First-principles data

formula	space group	system	functional	remark	result
amorphous InGaO_x (In/Ga = 1/1)	-	O atom (bonded to 3 In and 1 Ga; 3.32 Å from the defect) at an O vacancy holding one H (charge -1; as H on metal; the missing O was bonded to 1 In and 2 Ga; nearest metals Ga at 1.7 Å, In at 2.0 Å, Ga at 3.0 Å, Ga at 3.5 Å and Ga at 3.5 Å)	LAK on r²SCAN geometries	such values missed their lab check; a learned potential made the glass; it may ionize in a larger cell; metals trap two of the electrons, and in HSE06 such forms are almost never as stable as charge +1; includes a lasting rearrangement of the glass	¹⁷O quadrupole coupling C_Q (eQV_zz/h) 2.65 MHz
Zn_1 on Mo(100)	-	-	transition-state theory on RPBE with PBEsol's prefactor	the same calculation in r2SCAN+rVV10 missed its lab check on barriers	jump rate per path in the next-easiest direction after the easiest at 25 °C 110 s⁻¹; jump rate per path in the next-easiest direction after the easiest at 100 °C 16000 s⁻¹; jump rate per path in the next-easiest direction after the easiest at 250 °C 4.5e+06 s⁻¹; jump rate per path in the next-easiest direction after the easiest at 400 °C 1e+08 s⁻¹
Os₂Al₃	I4/mmm	-	RPBE on rescaled r²SCAN geometries	-	bulk N(EF) 0.349 states/(eV atom)
Si vacancy with added H near the interface of SiO2 on Si0.75Ge0.25(001) strained to Si	-	d_int = 0.9 Å (in Si₀.₇₅Ge₀.₂₅, from interface #1)	r²SCAN	one site in one model; the passivant doesn't stay bonded at the defect; the defect moves or rebonds away from this site; this method missed its lab check	Si-H bond distance, charge state 0 1.485 angstrom; ωe of the Si-H stretch, charge state 0 2186 cm⁻¹; anharmonic ν(Si-H), q = 0 2105 cm⁻¹; harmonic Si-D stretch wavenumber at charge state 0 1572 cm⁻¹; anharmonic ν(Si-D), q = 0 1531 cm⁻¹
HfZrO₄	Pc	complex of an Al-on-Hf substitution and an Al-on-Hf substitution, polar orthorhombic phase, Hf and Zr in alternate (001) planes, charge -1, spin 1/2, about C1 symmetry, nucleus: O with 1 Al at 1.86 Å, 1 Zr at 2.17 Å and 1 Hf at 2.26 Å, 2.86 Å from the atom with the most spin	PBEsol on HSE06 geometries	this charge is never the stable one	¹⁷O hyperfine coupling (Axx + Ayy + Azz)/3 -4.95 MHz; anisotropic part b of the ¹⁷O hyperfine interaction (A∥ = a_iso + 2b) -8.35 MHz; electric quadrupole interaction constant eQV_zz/h of O-17 2.08 MHz; spin-up minus spin-down electron count in the atom's Voronoi cell 0.052 electrons
GaN	P63mc	interstitial O at the threading edge (a-type) dislocation, Burgers vector 1/3⟨11-20⟩, line along [0001], glide plane (1-100), core structure: 5/7 ring, one defect per 10.4 Å of line	HSE06 on r²SCAN geometries	not checked against measurements	most stable charge state at the dislocation core with the Fermi level 51% of the way up the gap 0.00 e; stable q (bulk site, EF 51% of the way from VBM to CBM) 0.00 e; Fermi level above the bulk VBM at which the defect at the core changes between charge states 0 and -1 2.76 eV; (+2/0) transition level above the bulk valence band maximum for the defect in bulk material 1.50 eV; (0/-2) transition level above the bulk valence band maximum for the defect in bulk material 2.81 eV
amorphous InZnO_x (In/Zn = 1/1)	-	O atom (bonded to 4 In; 3.77 Å from the defect) at interstitial H (charge +1; as a hydroxyl; nearest metals In at 2.6 Å, In at 2.6 Å, In at 2.8 Å, Zn at 2.9 Å and Zn at 3.1 Å)	LAK on r²SCAN geometries	such values missed their lab check; a learned potential made the glass; the sign means little, as η is near 1	¹⁷O quadrupole coupling C_Q (eQV_zz/h) -2.10 MHz
wurtzite AlN	P63mc	Pd on Al's site, charge 0, spin 3/2, about C3v symmetry, nucleus: Al with 4 N at 1.87 to 1.90 Å, 3.11 Å from the atom with the most spin, mean of 3 alike	HSE06	the isotropic part lacks core polarization	²⁷Al Fermi contact coupling A_iso -1.08 MHz; ²⁷Al anisotropic hyperfine constant b (A∥ = a + 2b) 0.44 MHz